Computed values

formula  space group  functional  result
AgSnSbS$_{4}$  Imma  r2SCAN shifted to the HSE06 gap  static refractive index n(0) 3.03; high-frequency dielectric constant 9.20; RI at 589 nm 3.15; birefringence in the long-wavelength limit 0.092; birefringence Δn at 589 nm 0.278; threshold energy for direct absorption of 1 per micrometer 1.55 eV
DyV$_{6}$Sn$_{6}$  P6/mmm  DFT (r2SCAN)  shear modulus μ 88.4 GPa; tensile modulus 216 GPa; Poisson's ratio 0.22; density 8.20 g/cc; modulus of hydrostatic compression 129 GPa; A^U 0.05
Ag5Zn3  P4/mmm  DFT (r2SCAN)  Ag 4d PDOS at E$_{F}$ (states/eV/Ag atom) 0.040; Zn 3d PDOS at E$_{F}$ (states/eV/Zn atom) 0.005
cubic CdIn$_{2}$S$_{4}$  -  DFT (r2SCAN)  4d-projected electron count per Cd site in the occupied bands 10; barycentre of the filled part of the Cd 4d band referenced to the valence band edge E$_{v}$ -7.55 eV; 5s-projected electron count per In site in the occupied bands 0.9; barycentre of the filled part of the In 5s band referenced to the valence band edge E$_{v}$ -5.62 eV; 5p-projected electron count per In site in the occupied bands 1.5; 3p-projected electron count per S site in the occupied bands 4.8
Pt$_{4}$Cu$_{3}$Al  I4/mmm  DFT (r2SCAN)  5d-projected electron count per Pt site in the occupied bands 9.1; centroid of the occupied Pt 5d PDOS (E$_{F}$ = 0) -3.33 eV; 3d-projected electron count per Cu site in the occupied bands 9.7; centroid of the occupied Cu 3d PDOS (E$_{F}$ = 0) -2.44 eV; 3p-projected electron count per Al site in the occupied bands 2.2; centroid of the occupied Al 3p PDOS (E$_{F}$ = 0) -4.86 eV
Y$_{6}$GeP$_{2}$S$_{3}$  C2/m  DFT (r2SCAN)  4d-projected electron count per Y site in the occupied bands 2.0; 4s-projected electron count per Ge site in the occupied bands 1.3; centroid of the occupied Ge 4s PDOS (E$_{F}$ = 0) -8.41 eV; 4p-projected electron count per Ge site in the occupied bands 3.2; centroid of the occupied Ge 4p PDOS (E$_{F}$ = 0) -1.88 eV; 3p-projected electron count per P site in the occupied bands 4.0
ZnSnSbAs  I2$_{1}$2$_{1}$2$_{1}$  r2SCAN+rVV10  Zn–As nearest-neighbor distance 2.48 Å; Zn–Sb nearest-neighbor distance 2.61 Å; Sn–As nearest-neighbor distance 2.66 Å
Ca$_{2}$BN$_{2}$Cl  Pnma  r2SCAN+SOC  valence-band spin splitting 0.00 meV; linear-in-k valence-band spin-splitting parameter 0.00 eV Å; energy separation of the spin-split conduction bands 0.00 meV; spin-splitting strength α in the conduction band 0.00 eV Å